{"formula": "AlScY₄N₆", "sg": "No. 12", "xc": "PBE0+SOC", "remark": "doubtful: the cell and its end members may not have kept one structure", "energy of mixing from Y2ScN3 and Y2AlN3 in the Immm structure [meV/atom]": 16.76}